Q: What does r2SCAN with HSE06 band edges give for the V(Nb) defect in Ba2AlNbO6 (space group No. 225)?
A: The number of unpaired electrons in the +1 charge state is 0.00, the number of unpaired electrons in the 0 charge state is 1, the number of unpaired electrons in the -1 charge state is 2, the number of unpaired electrons in the -4 charge state is 1 and the number of unpaired electrons in the -5 charge state is 0.00.

Task: estimate the r2SCAN+rVV10 with HSE06 band edges result for Sb vacancy in InAlSb2 (space group P-4m2) (remark: further charges may be stable).
Answer: (−1/+1) charge transition level above the VBM 0.58 eV, (−1/+1) charge transition level below the CBM 0.68 eV, (−3/−1) charge transition level above the VBM 1.08 eV and (−3/−1) charge transition level below the CBM 0.18 eV